Calculated properties

According to one-shot HSE06 on r²SCAN+rVV10 orbitals and geometries, a freestanding Hf0.5Zr0.5O2 membrane with (011) faces and 8 cation layers, derived from the monoclinic P21/c polymorph (Hf planes alternating with Zr planes, HF coverage: 1 per 38 Å² cell on each face) (remark: not checked against measurements; sensitive to the arrangement of H) has a shift in bulk-based ionization potential from the bare-slab value (averaged over both surfaces) of 1.29 eV.

At the HISS level, the H-decorated V_O near the interface of SiO2 on Si0.75Ge0.25(001) strained to match Si (0.3 Å deep in Si0.75Ge0.25, measured from interface 1) (remark: one site in one model; not checked against measurements) shows a passivation reaction energy relative to H2 molecules, with the Fermi level at Si0.75Ge0.25 midgap (negative if exothermic) of 0.38 eV.

At the ωB97X-D3(BJ) level, the gas-phase addition Mo((CH3)3CN)2Cl2 + Si2H6 → Mo(SiH3NC(CH3)3)((CH3)3CN)(SiH3)Cl2 shows an entropy of activation at 298 K with respect to the free reactants (singlet channel, 1 bar standard state) of -194.1 J/(mol K) and a zero-point energy correction to the activation enthalpy from separated reactants (singlet pathway) of 10.3 kJ mol⁻¹.

According to r²SCAN ΔSCF on r²SCAN+rVV10 geometries, a W atom (bonded to O and 4 Cl, and to 2 Ir of the surface) of intact adsorbed WOCl4 on bare Ir(111) (coverage 0.98 per nm²) (remark: its lab check passed, but had no case like this; partly dissociated, with a bond stretched by over 18%; its calibration, in a metal, may not carry over; at best metastable, as a reacted form is lower; less sure for a transition metal in a compound) has a W 4f7/2 binding energy (referenced to the Fermi level, calibrated to one measured line) of 33.02 eV.

According to r²SCAN+rVV10, the reaction Ga-O + HCl → Ga-Cl + H-O of one molecule with one Ga-O bond in amorphous InGaZnO4 (at one 1.92 Å bond picked as typical, with the attacked Ga bonded to 5 O, and the leaving O to 1 Ga, 2 Zn and 1 In at angles of 102°, 105° and 109° to the bond) (remark: this method missed its lab check on reaction energies; a learned potential made the glass; other bonds change too; the search is unsure in glasses with a metal; the molecule falls apart with no barrier; the attacked bond doesn't fully break; includes a lasting rearrangement of the glass) has a reaction Gibbs energy at 25 °C and 1 bar partial pressure of each gas of 1.58 eV, a reaction Gibbs energy at 400 °C and 1 bar partial pressure of each gas of 2.19 eV and a reaction Gibbs energy at 900 °C and 1 bar partial pressure of each gas of 2.99 eV.

At the r2SCAN meta-GGA level, an O atom (bonded to 3 Ga at 1.79 to 1.99 Å) (the higher in coupling of 2 such) in Ga2O3 (amorphous) (quenched structure 6, no defects) (remark: such values missed their lab check; a learned potential made the glass) shows a NQCC C_Q for ¹⁷O of 5.70 MHz and a quadrupolar asymmetry parameter ηQ of 0.62.

According to DD-r²SCAN, Ca on Al's site next to Ca on Al's site in wurtzite AlN [P63mc] (in its lowest form at each charge) (remark: not checked against measurements) has a lowest eigenvalue of the elastic dipole tensor in charge state -1, with the Fermi level at the VBM (positive for lattice expansion) of 19.4 eV, a middle eigenvalue of the elastic dipole tensor, charge state -1, EF at the valence band maximum (positive for lattice expansion) of 42.2 eV and a maximum eigenvalue of the elastic dipole tensor Pij for q = -1 and EF = E_VBM (positive = expansive) of 43.4 eV.

At the HSE06 hybrid DFT level, interstitial S in MgO [Fm-3m] (in the lowest form on its migration path) (remark: a rival form or path lies close; not checked against measurements) shows a V_rel (q = 0) of 30.1 Å³.

According to rev-vdW-DF2 + harmonic transition-state theory, inward transport of atomic phosphorus at the silicon-terminated (112) facet of WSi2 in its tetragonal form (1.2 × 10¹⁴ P atoms/cm², from the preferred adsorption site to the preferred site up to 2.15 Å below the surface) (remark: not checked against measurements; rough, as the saddle is mainly a motion of other atoms; the saddle leads to a state with a displaced host atom) has a log₁₀[k(200 °C)/s⁻¹] of -35.6, a log₁₀[k(300 °C)/s⁻¹] of -27.2 and a log₁₀[k(400 °C)/s⁻¹] of -21.3.

According to PBE0-D3(BJ)//ωB97X-D3(BJ), the complex of HfH4 with SiH3Cl formed when HfH3Cl and SiH4 exchange ligands in the gas phase (spin multiplicity 1) (remark: not checked against measurements) has an enthalpy change from the free reactants at 298 K of 79.6 kJ mol⁻¹.

At the HSE06 hybrid DFT level, interstitial H near the interface of ZrO2/SiO2 on Si(001) (2.1 Å into the amorphous SiO2 from interface 2, the first interface of SiO2 with ZrO2, bonded to 1 O at charge +1, bonded to 1 Zr at charge -1) (remark: one site in one model; this method missed its lab check) shows an isotropic H-1 hyperfine coupling constant of the atom with the largest spin density, charge state 0 of 1457.4 MHz.

At the r2SCAN meta-GGA level, AlAs [F-43m] (in shear on (110) along [001], other stresses relaxed) shows a shortest interatomic distance d(Al–As) at the highest stress for pairs that were neighbours before straining of 2.4 Å and a length of the longest original Al–As bond at the stress maximum of 2.71 Å.

According to r²SCAN ΔSCF on r²SCAN+rVV10 geometries, a Si atom (in C4H13N2O3Si; bonded to O and 2 N, and to O of the surface) of the adsorbed product of the step O-SiH(NMe2)2* + O3 → O-Si(NMe2)2(OOOH)* (earlier: SiH(NMe2)3 binds at O-H and loses NMe2 as HNMe2) on α-cristobalite SiO2(101) with 4.9 single silanols per nm² (coverage 0.61 per nm²) (remark: not checked against measurements; the product may have lower forms) has a shift in Si 2p3/2 binding energy relative to Si bonded to H and 3 N in SiH(NMe2)3 gas of 1.61 eV, an initial-state part of the Si 2p3/2 shift (relative to Si bonded to H and 3 N in gaseous SiH(NMe2)3) of 2.04 eV and a final-state (screening) part of the Si 2p3/2 shift (relative to Si bonded to H and 3 N in gaseous SiH(NMe2)3) of -0.43 eV.

At the r2SCAN meta-GGA level, an O atom (bonded to 1 Ga and 2 Zn; 1.68 Å from the defect) at interstitial H (charge +1; as a hydroxyl; nearest metals Zn at 2.3 Å, Zn at 2.3 Å, Zn at 2.4 Å, Zn at 2.6 Å and Zn at 2.9 Å) in amorphous Ga-Zn mixed oxide with a molar Ga-to-Zn ratio of 1:5 (remark: such values missed their lab check; a learned potential made the glass) shows a NQCC C_Q for ¹⁷O of 3.84 MHz and a quadrupolar asymmetry parameter ηQ of 0.37.

At the r2SCAN meta-GGA level, a Cd-on-Te antisite defect (Cd_Te) in sphalerite-type CdTe (charge state 0) shows an average Bader charge of 2 Cd atoms 4.7 Å from the defect center of 0.58 e, an average Bader charge of 2 Te atoms 4.7 Å from the defect center of -0.60 e, an average Bader charge of 2 Cd atoms 4.9 Å from the defect center of 0.59 e, a Te Bader charge (one atom, 5.5 Å from the defect center) of -0.61 e and a Cd Bader charge (one atom, 5.5 Å from the defect center) of 0.60 e.

At the ωB97X-D3(BJ) level, the gas-phase reaction Mo(cyclo[CH2CHCHCHCHCHCH])(CO)2 + Si(OH)2(OSiH3)2 → MoH(cyclo[CH2CHCHCHCHCHCH])(OSi(OH)(OSiH3)2)(CO)2 (second reactant: a molecular model of a geminal silanol; surface modeled: silica) shows a zero-point energy correction to the activation enthalpy from separated reactants (singlet pathway) of -5.9 kJ mol⁻¹.

At the r²SCAN on HSE06 geometries level, O-site N neighboring an Y-site vacancy (N_O–V_Y) in cubic Y2O3 (charge -3, spin 1/2, on the Y site with 6 O at a mean 2.28 Å, about C1 symmetry, nucleus: O with 4 Y at 2.27 to 2.29 Å, 3.15 Å from the atom with the most spin) shows a quadrupolar coupling constant χ of oxygen-17 of -0.91 MHz and a Voronoi spin population of the atom of 0.007 electrons.

According to r²SCAN on r²SCAN+rVV10 geometries, reacted WCl5 (split into Cl4W (on Mo and O) and Cl (on Mo)) on Mo(110)-(2×1) with 0.5 ML of O in threefold hollow sites (coverage = 0.89/nm2) (remark: other products may be lower) has a Φ_(surface+adsorbate) of 5.46 eV.

According to r²SCAN+rVV10//rev-vdW-DF2, SiCl-covered Si/Ti-terminated Ti5Si3(0001) (A = 1.44 nm²) (remark: not checked against measurements; at best metastable in rev-vdW-DF2; run without spin, with rev-vdW-DF2's change with spin added) has an average formation energy per adsorbate at a coverage of 6.9 nm⁻², relative to gas-phase SiH4, HCl and H2 of -1.46 eV and an average formation energy per adsorbate at a coverage of 9.0 nm⁻², relative to gas-phase SiH4, HCl and H2 of -1.33 eV.

According to r²SCAN+rVV10, the band of the wag of SiH2 bonded to two Ge (one mode per cell) at the reacting site before the step SiH2* → Si* + H2(g) (bridging the two atoms of one dimer (Ge and Ge)) on otherwise H-covered Si(001)-2×1, with its top layer of Ge (2.4 nm² cell) (remark: not checked against measurements) has an integrated IR absorption intensity per cell, polarised along the surface normal of 0.0 km/mol.

At the r²SCAN+rVV10//rev-vdW-DF2 level, HMe-amd adsorbed on Ni/Si-terminated NiSi(010) (axes b < a < c) (HMe-amd: N,N'-dimethylacetamidine) (remark: the same calculation in rev-vdW-DF2 missed its lab check on binding energies) shows a harmonic Gibbs free energy of adsorption at 10 Pa and 200 °C of -1.14 eV, a harmonic Gibbs free energy of adsorption at 10 Pa and 300 °C of -0.82 eV and a harmonic Gibbs free energy of adsorption at 10 Pa and 400 °C of -0.50 eV.

According to RPBE//rev-vdW-DF2, SiH3CH3* → SiH2CH3* + H* on CoSi2(111), Si-terminated, 5.4 CH3 nm⁻² precoverage (A = 1.12 nm²) (remark: not checked against measurements; the surface itself rearranges) has a reaction energy with each species adsorbed separately of -0.75 eV.

According to LAK with a full core hole on r²SCAN geometries, an O atom (neighbours Zn at 2.11 Å (which has 4 O), In at 2.14 Å (6 O), In at 2.23 Å (5 O), In at 2.26 Å (5 O)) in amorphous In-Zn mixed oxide with a molar In-to-Zn ratio of 1:1 (quenched structure 7, no defects, broadening of 1 eV, energy axis shifted so the ZnO peak matches experiment) (remark: such values missed their lab check; a learned potential made the glass) has a rising-edge energy at 0.25 Mb in the O K-edge absorption spectrum of 531.36 eV, an intensity-weighted mean energy of the O K-edge absorption (528–548 eV) of 538.24 eV, an O K-edge XAS peak position (1st of 3 peaks) of 532.7 eV, an O K-edge XAS peak position (peak 2 of 3) of 537.7 eV and an O K-edge XANES peak position (peak 3 of 3) of 544.9 eV.

At the LAK ΔSCF on r²SCAN geometries level, an O atom (of a hydroxyl; neighbours Zn at 2.03 Å (which has 3 O), In at 2.23 Å (6 O); H at 0.985 Å; 0.98 Å from the defect) at interstitial H (charge +1; as a hydroxyl; nearest metals Zn at 2.4 Å, In at 2.6 Å, Zn at 2.8 Å, Ga at 3.2 Å and Ga at 3.4 Å) in In-Ga-Zn oxide (amorphous, 3:2:1 metal atomic ratio) (remark: a learned potential made the glass; without the cell's charged background, about 0.2 eV higher per unit of positive charge) shows an O 1s chemical shift in binding energy, referenced to the average of all O sites in the defect-free film of 1.05 eV.